## ordered WS1.5Se0.5 [P-6m2]
PET-MAD-S 1.6 (machine-learned potential) results
remark: doubtful: it includes the strain energy of another functional's geometry
formation enthalpy: -0.84 eV/atom

## Pb3F5Br [Cmc2_1], under 4.5 GPa
DFT (PBEsol) results
remark: doubtful
effective mass of electrons: 0.83 m0

## Ni2InSb [P4/mmm]
PET-OMat-S (machine-learned potential) results
G_Hill: 11.05 GPa
E_Hill: 32.01 GPa
elastic stiffness c11: 115.4 GPa
elastic stiffness c12: 100.9 GPa
elastic stiffness c13: 95.76 GPa
elastic stiffness c33: 125.5 GPa

## Ga2SSe2 [P3m1], under 3 GPa
LAK results
electronic density of states near the Fermi level (within about 0.2 eV): 0.136 states/eV per atom

## BaO2 [Pnma], at 3 GPa
DFT (r2SCAN) results
remark: doubtful
effective mass of electrons: 1.97 m0

## TaIrCo2 [P4/mmm]
SevenNet-0 (machine-learned potential) results
volume: 13.1 Å3/atom

## antiperovskite Gd3AlC, (001) biaxial strain, ε_∥ = +1%, ε_⊥ = 0
DFT (r2SCAN) results
remark: doubtful
electronic density of states near the Fermi level (within about 0.2 eV): 0.399 states/eV per atom
electron spin polarization in an energy window around E_F: -21.15 %

## antiperovskite La3AlN [Pm-3m]
MACE-MPA-0 (machine-learned potential) results
volume: 25.9 Å3/atom

## matlockite-type BaFCl
DFT (PBE) results
mass density: 4.426 g/cm³
mean nearest-neighbour distance: 2.864 angstrom
lattice constant a: 4.431 angstrom
lattice parameter c: 7.328 angstrom
average Ba-site bond length (4 nearest neighbors): 2.674 angstrom
experiment: density = 4.51 g/cm³ (tetragonal, 291 K), a = 4.39, c = 7.23 Å (E0_1 type)

## Li2BiNbO6 [R-3], -1% biaxial strain in the (0001) plane
DFT (PBE) results
lattice constant a: 5.213 angstrom
lattice parameter c: 14.59 angstrom
mass density: 5.974 g/cm³
mean nearest-neighbour distance: 1.974 angstrom
shortest bond length from Bi to its first coordination sphere: 2.131 angstrom
d_max from Bi to its first coordination shell: 2.131 angstrom

## SnGe2Si3N8 [Pm], at 10 GPa
DFT (r2SCAN) results
total (electronic + ionic) dielectric constant: 10.0

## TiCrAlC [P6_3mc]
DFT (PBE) results
volume: 12.4 Å3/atom